## CNTi₂ (space group Imm2), O at the N position, 12.5% O doping
PBE results
lattice constant a: 2.964 Å
lattice constant b: 5.424 Å
lattice constant c: 5.140 Å
mean distance from the doped site to its 6 nearest neighbours: 2.232 Å
change in volume per atom: 0.085 %

## CsCuHfN2 (space group P-4m2)
PBE results
lattice constant a: 3.802 Å
lattice constant c: 6.910 Å
density: 6.697 g/cm³
mean distance to the nearest neighbour: 2.334 Å
mean distance from Cs to its 6 nearest neighbours: 3.236 Å

## Lu₂Zn₁₇ (space group R-3m), Cd at the Zn position (10-fold site), sublattice concentration 1/34
PBEsol results
lattice constant a: 8.785 Å
lattice constant c: 12.94 Å
mean distance from the doped site to its 10 nearest neighbours: 2.655 Å
change in volume per atom: 1.564 %

## NbO₄Sn (space group P-4m2)
PBEsol results
lattice constant a: 3.533 Å
lattice constant c: 5.148 Å
density: 7.121 g/cm³
mean distance to the nearest neighbour: 2.104 Å
mean distance from Sn to its 4 nearest neighbours: 2.139 Å

## AsNb₃P₃Ta (space group Cm)
r2SCAN results
lattice constant a: 11.99 Å
lattice constant b: 3.357 Å
lattice constant c: 6.754 Å

## Al₅NiW₂ (space group P4/mmm)
PBEsol results
lattice constant a: 3.742 Å
lattice constant c: 8.158 Å

## L21 AlFe₂Ta, Au at the Fe position, sublattice concentration 1/16
PBEsol results
lattice constant a: 5.892 Å
mean distance from the doped site to its 8 nearest neighbours: 2.636 Å
change in volume per atom: 2.365 %

## BFeNi (space group Ima2)
PBEsol results
lattice constant a: 4.186 Å
lattice constant b: 4.987 Å
lattice constant c: 4.958 Å
density: 8.043 g/cm³
mean distance to the nearest neighbour: 2.112 Å
shortest distance between two atoms: 2.093 Å